Task: estimate the PBEsol ΔSCF on r2SCAN geometries result for As on Si's site next to Ge on Si's site in α-quartz SiO2 in P3221 (charge +1, atom: As with 4 O at 1.68 Å, part of the defect) (remark: such values missed their lab check).
Answer: core-level As 3d binding-energy shift (relative to As on Si's site at charge +1) -0.13 eV

Task: estimate the r2SCAN ΔSCF on HSE06 geometries result for an As atom (bonded to 1 Al at 2.43 Å, 1 Ga at 2.43 Å and 1 In at 2.61 Å; 1.0 Å into the In0.5Ga0.5As from the interface) in a stack of Al2O3 on As-terminated In0.5Ga0.5As(001) (remark: atoms' shifts narrowly missed their lab check; one small model of the interface; the alloy is an ordered stand-in).
Answer: core-level As 3d binding-energy shift (relative to the mean line inside the In0.5Ga0.5As) -0.67 eV

Q: What does PBEsol ΔSCF on r2SCAN geometries give for As on Ga's site next to O on As's site in zinc-blende GaAs in F-43m (charge +1, atom: As with 3 As at 2.48 Å and 1 O at 3.11 Å, part of the defect) (remark: such values missed their lab check; one k-point can split like atoms by about 0.3 eV; less sure, as charge may have moved towards the hole)?
A: The core-level As 3d binding-energy shift (relative to the perfect crystal) is 1.13 eV.

Q: What does r2SCAN ΔSCF give for the As-C pair (As_Si–C_Si) in silicon (Si) (charge -1, atom: As with 3 Si at 2.38 to 2.39 Å and 1 C at 3.02 Å, part of the defect) (remark: such values missed their lab check; one k-point can split like atoms by about 0.3 eV)?
A: The core-level As 3d binding-energy shift (relative to As on Si's site at charge +1) is -1.61 eV, the initial-state part of the As 3d shift (relative to As on Si's site at charge +1) is -1.62 eV and the final-state (screening) part of the As 3d shift (relative to As on Si's site at charge +1) is 0.01 eV.